barium gallium niobium oxide (Ba$_{2}$GaNbO$_{6}$) in Fm$\bar{3}$m, +3% biaxial strain in the (111) plane, other dimensions held / HSE06 / calculated smallest direct gap 4.558 eV
Al$_{4}$Ga$_{2}$PNAs$_{4}$ in Cm, +1.5% shear strain between [001] and [010] / DSH / calculated smallest direct gap 1.151 eV
LiC2O2 in C2/m / HSE06 / calculated smallest direct gap 4.103 eV
AlB$_{2}$N$_{2}$P in I$\bar{4}$m2 / PBE0 / calculated smallest direct gap 3.060 eV